Simulation summary

crystal, symmetry, case, theory, result
trigonal ZnMg2O3, P-3m1, "[0001] axis strained by +1.6%, remaining dimensions unchanged", GW (G0W0 from PBE), theoretical Eg^dir 5.118 eV
monoclinic Al2Ga3InN6, Cm, -, PET-OMat-S (machine-learned potential), average volume per atom 12.0 Å3/atom